Calculated properties

Formula; Space group; Method; Average QTAIM charge of Sc [e]; Average QTAIM charge of Zr [e]; Average QTAIM charge of Cu [e]
Sc3ZrCu2; P4/mmm; r2SCAN; 1.35; -0.85; -1.59